Computed values

crystal  system  theory  remark  e33 piezoelectric coefficient [C/m2]  e31 piezoelectric coefficient [C/m2]  e32 piezoelectric coefficient [C/m2]  e15 piezoelectric coefficient [C/m2]  e24 piezoelectric coefficient [C/m2]
C-doped Pca2₁ ZrO₂ with C substituting on 1.56% of the anion sublattice and compensating O vacancies on 1.56% of O sites  unstressed Zr₃₂CO₆₂ supercell, single-domain, long axis labelled 1, positive 3 along the polarization relative to the fluorite parent phase  r2SCAN+rVV10  not checked against measurements  -1.20  -1.28  -1.60  -0.13  0.88